Computed values

When iron trialuminide (FeAl3) (space group #136) is calculated with Boltzmann equation in the hybrid HSE06, the off-diagonal share of the lattice thermal conductivity at 300 K in an HSE06 BTE calculation is 3.73 %, the anisotropy factor κ_lat(max)/κ_lat(min) at T = 300 K from the BTE with the HSE06 hybrid functional is 1.23, the LTC in the most thermally resistive direction at 300 K from the phonon Boltzmann equation at the HSE06 level is 8.96 W/(m·K), the avg. phonon linewidth/frequency (300 K, BTE, HSE06) is 0.98 %, the average κL at 300 K (HSE06, BTE) is 10.36 W/(m·K) and the directionally averaged HSE06 κL at 300 K with 50 nm grains is 5.4 W/(m·K). When FeAl3 (C2/m) is measured, the thermal conductivity is 7.95 W/(m K) (thin reaction layer between steel and cast Al).
When AlNOZn (space group #33) is calculated with Boltzmann equation in the hybrid HSE06, the off-diagonal share of the lattice thermal conductivity at 300 K in an HSE06 BTE calculation is 1.52 %, the anisotropy factor κ_lat(max)/κ_lat(min) at T = 300 K from the BTE with the HSE06 hybrid functional is 1.29, the LTC in the most thermally resistive direction at 300 K from the phonon Boltzmann equation at the HSE06 level is 15.17 W/(m·K), the avg. phonon linewidth/frequency (300 K, BTE, HSE06) is 1.32 %, the average κL at 300 K (HSE06, BTE) is 16.67 W/(m·K) and the directionally averaged HSE06 κL at 300 K with 20 nm grains is 3.3 W/(m·K).
When X2-scandium oxyorthosilicate is calculated with Boltzmann equation in the hybrid HSE06, the off-diagonal share of the lattice thermal conductivity at 300 K in an HSE06 BTE calculation is 28.59 %, the maximum-to-minimum directional phonon thermal conductivity ratio at 300 K from HSE06 is 1.2, the lowest principal lattice thermal conductivity κ_lat at T = 300 K with the HSE06 hybrid functional is 2.85 W/(m·K), the HSE06 average phonon linewidth-to-frequency ratio at 300 K is 3.1 % and the average κL at 300 K (HSE06, BTE) is 3.09 W/(m·K). In experiments on it, the thermal conductivity is 7.5 W/(m K) (monoclinic C2/c, single crystal, 303 K, undoped).
We ran Boltzmann equation in the hybrid HSE06 on BaMgO6Pt2 (space group #63) and found that its off-diagonal share of the lattice thermal conductivity at 300 K in an HSE06 BTE calculation is 0.95 %, its maximum-to-minimum directional phonon thermal conductivity ratio at 300 K from HSE06 is 4.4, its lowest principal lattice thermal conductivity κ_lat at T = 300 K with the HSE06 hybrid functional is 4.18 W/(m·K), its HSE06 average phonon linewidth-to-frequency ratio at 300 K is 0.9 % and its average κL at 300 K (HSE06, BTE) is 13.72 W/(m·K).